DFT results

An O atom (bonded to 2 In, 1 Ga and 1 Zn at 1.94 to 2.20 Å) in InGaZnO$_4$ in the amorphous state (undefected host, quenched structure no. 5) was studied in HSE06 on r²SCAN geometries (remark: such values missed their lab check; a learned potential made the glass), where its nuclear quadrupole coupling constant C_Q of ¹⁷O equals -2.17 MHz.